Simulation summary

- dissociation of adsorbed CH<sub>3</sub>O into adsorbed HCHO and an adsorbed H atom on Si-terminated IrSi(011) (axes b < a < c): optB88-vdW//rev-vdW-DF2 (remark: not checked against measurements) energy of reaction with all species adsorbed separately 0.50 eV
- gas-phase reaction BCl3(thf) → BCl3 + THF, thf: tetrahydrofuran: a collision-limit estimate on r²SCAN-D4//PBE0-D3(BJ) (remark: not checked against measurements) log10 k<sub>∞</sub> (s⁻¹), upper bound, 200 °C 11.3, log10 k<sub>∞</sub> (s⁻¹), upper bound, 300 °C 12.5
- Si–Si bond breaking by F⁻ attack on Si(SiH<sub>3</sub>)(OH)<sub>2</sub>-SiH<sub>3</sub> in water (cluster model for Si), 3 additional explicit H₂O, etchant at 1 mol L⁻¹, associative reaction path: ωB97M-V/SMD//B3LYP-D4 (remark: this method missed its lab check) largest free energy barrier at 25 °C measured from the reactants or any preceding minimum 42.4 kJ/mol, common logarithm of the transition-state theory (TST) rate per bond per second in 1 molar etchant at 25 °C 5.4, base-10 logarithm of the second-order rate constant per bond in L/(mol·s) from the Eyring equation at 25 °C and infinite dilution 5.4
- Mg at the Σ5 (210)[001] symmetric tilt grain boundary in fcc Cu, one solute atom per 0.86 nm²: PBEsol (remark: only its sign in r2SCAN was checked against measurements) effect of solute on work of separation, per solute atom, Rice-Wang (positive = cohesion-enhancing, negative = embrittling), ground-state solute site on either fracture surface -0.41 eV
- a-InGaZnO (In:Ga:Zn = 1:1:2), O atom (bonded to 2 In and 1 Ga; to 2 In, 1 Ga and 1 Zn without the defect; 3.33 Å from the defect) at an O vacancy holding one H (charge -1; as H on metal; the missing O was bonded to 1 In, 1 Ga and 2 Zn; nearest metals Zn at 1.9 Å, Zn at 1.9 Å, In at 2.5 Å, Ga at 2.9 Å and In at 3.4 Å): r²SCAN (remark: not checked against measurements; a learned potential made the glass; it may ionize in a larger cell; metals trap two of the electrons, and in HSE06 such forms are almost never as stable as charge +1; includes a lasting rearrangement of the glass; without the cell's charged background, about 0.2 eV higher per unit of positive charge; with the core hole its sign may differ) O 1s BE shift (initial state only) vs. mean O BE of the defect-free film -0.07 eV, O 1s binding energy shift without final-state effects, relative to the same atom in the absence of the defect -0.26 eV
- alpha-quartz silicon(IV) oxide, Au at the Si position, net magnetization 2 μB (q = +1), 1 μB (q = 0): DD-r²SCAN transition level ε(1+/0) measured from the VBM 2.30 eV, transition level ε(1+/0) measured down from the CBM 8.28 eV
- near-interfacial C atom occupying one Si site in a stack of SiO<sub>2</sub> on the polar planes of 4H-SiC, 3.2 Å into the 4H-SiC from interface 1, the Si face, (0001), of 4H-SiC against SiO2, at a site bonded to 4 C, Fermi level at the VBM of 4H-SiC, against graphite and Si: HSE06 (remark: one site in one model; not checked against measurements) formation energy, charge state +1 4.49 eV, formation energy, charge state 0 4.15 eV, formation energy, charge state -1 7.55 eV
- gas-phase dissociation GeMe2(OH)2⁺ → GeMe2(OH) + OH⁺: ωB97M-V//ωB97X-D3(BJ) (remark: not checked against measurements) energy change on dissociation at 0 K 8.00 eV